Computed values

monoclinic Li4NiSn4O12 (#12)
functional: r2SCAN
magnetic moment: 0.00 μB/atom

SrSc4O6 (Cmcm)
functional: r2SCAN
magnetic moment: 0.00 μB/atom